When orthorhombic LiEuSb (Pnma) is calculated with r²SCAN+rVV10, the magnetic moment at the Eu site is 6.89 Bohr magnetons and the magnetic moment at the Sb site is -0.07 Bohr magnetons.
When monoclinic Cd3In2F8 (C2/m) is calculated with r²SCAN+rVV10, the first-neighbor distance r(Cd–F) is 2.22 Å and the first-neighbor distance r(In–F) is 2.37 Å.
When orthorhombic Pt3Si (Pnma) is calculated with r²SCAN, the Pt 5d PDOS per atom integrated over occupied states is 9.0, the mean energy of the filled platinum 5d states measured from the Fermi level is -3.76 eV, the Si 3p PDOS per atom integrated over occupied states is 2.7 and the mean energy of the filled silicon 3p states measured from the Fermi level is -5.84 eV.
We ran r²SCAN+rVV10 on monoclinic K2PuHfTe4 (P2/m) and found that its current spin polarisation P is 96 %.
When hexagonal Y6IrSi2 (P-62m) is calculated with r²SCAN, the μ0M is 0.078 T and the spin polarisation at the Fermi level is 72 %.
When orthorhombic Mg2CuIn2 (Ibam) is calculated with r²SCAN, the cell volume per atom is 21.1 A^3/atom.
We ran r²SCAN shifted to the HSE06 gap on hexagonal K3Sb7O9S3 (P6_3) and found that its calculated absorption onset energy minus bandgap is 0.14 eV, its direct-transition absorption onset at α = 10 × 10⁴ cm⁻¹ is 2.81 eV, its direct-transition absorption coefficient α(589 nm) is 0.00 per μm and its maximum theoretical PV efficiency for a 0.5-micrometer-thick absorber (direct absorption only) is 8.5 %.
When tetragonal Sr2CuNSe (P4/mmm) is calculated with r²SCAN shifted to the HSE06 gap, the calculated absorption onset energy minus bandgap is 0.69 eV, the direct-transition absorption onset at α = 10 × 10⁴ cm⁻¹ is 2.44 eV, the direct-transition absorption coefficient α(589 nm) is 6.4 per μm and the maximum theoretical PV efficiency for a 0.5-micrometer-thick absorber (direct absorption only) is 14.4 %.
When monoclinic BaAgBiSe3 (P2_1/m) is calculated with r²SCAN+rVV10, the electron DOS mass mde is 0.85 mₑ, the Nc at 300 K is 2e+19 per cm³, the energy difference between the first and second conduction bands is 0.50 eV, the effective mass of holes is 1.3 mₑ, the mh* (DOS) is 3.3 mₑ and the NV (300 K) is 1.5e+20 per cm³.
When BaPd2Sb2 (P4/nmm) is calculated with r²SCAN, the real part of the dielectric function at 633 nm is -5.5 and the imaginary part of the dielectric constant at a wavelength of 633 nm is 8.3.
We ran r²SCAN+rVV10 on Ra4PoI5 (Immm) and found that its mean net atomic charge of Ra from Bader analysis is 1.42 e, its mean net atomic charge of Po from Bader analysis is -1.52 e and its mean net atomic charge of I from Bader analysis is -0.83 e.
When orthorhombic LaAg6In6 (Immm) is calculated with r²SCAN, the mean net atomic charge of La from Bader analysis is 1.40 e, the mean net atomic charge of Ag from Bader analysis is -0.33 e and the mean net atomic charge of In from Bader analysis is 0.09 e.